Computed values

Within r2SCAN, the neutral phosphorus vacancy (site 2 of 2) in Ga5N2P2Sb (space group Cm) (30-atom supercell) is found to have a N(E) within ~0.4 eV of E_F of 0.150 states/eV per atom.
Mo substituting for V in BaRuV2O8 (space group P-3m1) (1 in 6) was studied in PBEsol, where its N(E) within ~0.4 eV of E_F equals 0.308 states/eV per atom, its spin polarisation of the electronic states near the Fermi level equals -65.77 %, its M_tot per cell equals 4.996 Bohr magnetons and its max. atomic spin moment m_s equals 0.930 Bohr magnetons.
Within HSE06, substitutional ruthenium on the indium site in InBi (space group P4/nmm) (site fraction 1/16) is found to have a N(E) within ~0.4 eV of E_F of 0.358 states/eV per atom.
Hf5Co2Sb (space group Fmmm) was studied in PBEsol (remark: doubtful: it relaxed to a cell whose proportions differ from the given one's by over 8%), where its N(E) within ~0.4 eV of E_F equals 1.064 states/eV per atom.
Within r2SCAN, Gd3Pd3Cd2Sn (space group Amm2) is found to have a N(E) within ~0.4 eV of E_F of 0.583 states/eV per atom, a spin polarisation of the electronic states near the Fermi level of 6.54 % and a max. atomic spin moment m_s of 6.899 Bohr magnetons.
Within r2SCAN, substitutional strontium on the calcium site in CaIrAl4Si2 (space group P4/mmm) (site fraction 1/4) is found to have a N(E) within ~0.4 eV of E_F of 0.206 states/eV per atom.
Substitutional tin on the antimony site in In4N2PSb (space group Amm2) (site fraction 1/4) was studied in HSE06, where its N(E) within ~0.4 eV of E_F equals 0.097 states/eV per atom.
Within r2SCAN, the neutral nickel vacancy (11-fold site) in Ni6HfGe4 (space group P-6m2) (33-atom supercell) is found to have a N(E) within ~0.4 eV of E_F of 0.493 states/eV per atom.
Within PBEsol, Co substituting for Si (site 2 of 2) in Pd2Si (space group P31m) (1 in 9) is found to have a N(E) within ~0.4 eV of E_F of 0.391 states/eV per atom, a spin polarisation of the electronic states near the Fermi level of -24.19 %, a M_tot per cell of 2.945 Bohr magnetons and a max. atomic spin moment m_s of 2.027 Bohr magnetons.
Within r2SCAN+SOC, neutral helium at an interstitial site in MgIn4Ga4 (space group I4/mmm) (27-atom supercell) (remark: doubtful) is found to have a N(E) within ~0.4 eV of E_F of 0.354 states/eV per atom.
Ca2MgAu3Al4 (space group C222) was studied in BEEF-vdW, where its N(E) within ~0.4 eV of E_F equals 0.493 states/eV per atom.
Substitutional lead on the gallium site (4-fold site) in Sr2Ni4Ga3Sn (space group C222) (site fraction 1/9) was studied in HSE06, where its N(E) within ~0.4 eV of E_F equals 0.411 states/eV per atom.